First-principles data

HSE06 on r2SCAN geometries run on amorphous InGaZnO4, O atom (bonded to 1 In, 1 Ga and 1 Zn; 2.89 Å from the defect) at an O vacancy (charge +2; the missing O was bonded to 1 In, 1 Ga and 1 Zn; nearest metals In at 2.2 Å, Ga at 2.4 Å, Zn at 2.7 Å, Zn at 2.8 Å and In at 3.2 Å) (remark: such values missed their lab check; a learned potential made the glass) finished: electric quadrupole coupling constant C_Q of the O-17 nucleus = 4.06 MHz
DFT-r2SCAN run on amorphous indium-zinc oxide (1:3 In:Zn), O atom (bonded to 2 In and 2 Zn; 3.69 Å from the defect) at interstitial H (charge +1; as a hydroxyl; nearest metals Zn at 2.4 Å, Zn at 2.4 Å, Zn at 2.5 Å, Zn at 2.9 Å and Zn at 2.9 Å) (remark: such values missed their lab check; a learned potential made the glass) finished: electric quadrupole coupling constant C_Q of the O-17 nucleus = 2.58 MHz, ηQ = 0.34
DFT-r2SCAN run on amorphous indium-gallium oxide (1:1 In:Ga), O atom (bonded to 1 In and 2 Ga; 1.78 Å from the defect) at interstitial H (charge +1; as a hydroxyl; nearest metals In at 2.6 Å, In at 2.7 Å, Ga at 2.8 Å, In at 2.8 Å and Ga at 2.9 Å) (remark: such values missed their lab check; a learned potential made the glass) finished: electric quadrupole coupling constant C_Q of the O-17 nucleus = 4.23 MHz, ηQ = 0.88
r2SCAN with semicore states run on amorphous indium-zinc oxide (1:5 In:Zn), O atom (bonded to 1 In and 3 Zn at 2.03 to 2.21 Å), defect-free quenched configuration #2 (remark: such values missed their lab check; a learned potential made the glass) finished: electric quadrupole coupling constant C_Q of the O-17 nucleus = -2.06 MHz
DFT-r2SCAN run on amorphous In-Ga-Zn-O (In:Ga:Zn = 4:2:3), O atom (neighbours Zn at 2.02 Å (which has 4 O), Zn at 2.04 Å (5 O), In at 2.09 Å (5 O), In at 2.25 Å (6 O); 3.93 Å from the defect) at interstitial H (charge -1; as H on metal; nearest metals In at 1.8 Å, Ga at 2.3 Å, Ga at 2.7 Å, Zn at 2.8 Å and Zn at 3.0 Å) (remark: such values missed their lab check; a learned potential made the glass; usually not the lowest form at this charge) finished: electric quadrupole coupling constant C_Q of the O-17 nucleus = -3.40 MHz, ηQ = 0.42
HSE06 on r2SCAN geometries run on amorphous In-Ga-Zn-O (In:Ga:Zn = 4:1:1), O atom (bonded to 1 In, 1 Ga and 2 Zn; 2.36 Å from the defect) at an O vacancy (charge +2; the missing O was bonded to 3 In and 1 Zn; nearest metals In at 2.3 Å, In at 2.4 Å, In at 2.4 Å, Zn at 2.7 Å and Ga at 3.6 Å) (remark: such values missed their lab check; a learned potential made the glass; includes a lasting rearrangement of the glass; the sign means little, as η is near 1) finished: electric quadrupole coupling constant C_Q of the O-17 nucleus = 3.64 MHz
HSE06 on r2SCAN geometries run on amorphous gallium-zinc oxide (1:5 Ga:Zn), O atom (bonded to 1 Ga and 3 Zn; 3.51 Å from the defect) at an O vacancy (charge 0; the missing O was bonded to 1 Ga and 2 Zn; nearest metals Ga at 1.6 Å, Zn at 1.7 Å, Zn at 2.4 Å, Zn at 2.8 Å and Zn at 2.8 Å) (remark: such values missed their lab check; a learned potential made the glass) finished: electric quadrupole coupling constant C_Q of the O-17 nucleus = -3.84 MHz
DFT-r2SCAN run on amorphous In-Ga-Zn-O (In:Ga:Zn = 2:1:2), O atom (bonded to 2 In and 1 Ga; to 2 In, 1 Ga and 1 Zn without the defect; 1.70 Å from the defect) at interstitial H (charge +1; as a hydroxyl; nearest metals Ga at 2.3 Å, Ga at 2.5 Å, Zn at 2.7 Å, Ga at 3.3 Å and In at 3.3 Å) (remark: such values missed their lab check; a learned potential made the glass; includes a lasting rearrangement of the glass) finished: electric quadrupole coupling constant C_Q of the O-17 nucleus = -2.66 MHz, ηQ = 0.18
HSE06 on r2SCAN geometries run on amorphous In-Ga-Zn-O (In:Ga:Zn = 5:1:3), O atom (bonded to 2 In and 2 Zn; 2.65 Å from the defect) at interstitial H (charge +1; as a hydroxyl; nearest metals Zn at 2.3 Å, In at 2.6 Å, In at 2.7 Å, In at 2.8 Å and In at 2.9 Å) (remark: such values missed their lab check; a learned potential made the glass; the sign means little, as η is near 1) finished: electric quadrupole coupling constant C_Q of the O-17 nucleus = 2.82 MHz
LAK on r2SCAN geometries run on amorphous In-Ga-Zn-O (In:Ga:Zn = 1:3:2), O atom (bonded to 2 In and 1 Zn; 2.86 Å from the defect) at interstitial H (charge +1; as a hydroxyl; nearest metals Ga at 2.4 Å, Zn at 2.5 Å, Ga at 2.9 Å, In at 3.0 Å and In at 3.0 Å) (remark: such values missed their lab check; a learned potential made the glass) finished: electric quadrupole coupling constant C_Q of the O-17 nucleus = 5.83 MHz
DFT-r2SCAN run on amorphous indium-zinc oxide (5:1 In:Zn), O atom (bonded to 3 In and 1 Zn; 2.61 Å from the defect) at an O vacancy holding two H (charge 0; as two H on metals; the missing O was bonded to 3 In; nearest metals In at 2.0 Å, In at 2.1 Å, In at 2.3 Å, In at 2.8 Å and In at 3.3 Å) (remark: such values missed their lab check; a learned potential made the glass) finished: electric quadrupole coupling constant C_Q of the O-17 nucleus = 2.50 MHz, ηQ = 0.87
DFT-r2SCAN run on amorphous In-Ga-Zn oxide (In:Ga:Zn = 2:1:1), O atom (bonded to 4 In at 2.13 to 2.38 Å), defect-free, quenched sample 7 (remark: such values missed their lab check; a learned potential made the glass; the sign means little, as η is near 1) finished: electric quadrupole coupling constant C_Q of the O-17 nucleus = 0.87 MHz, ηQ = 0.91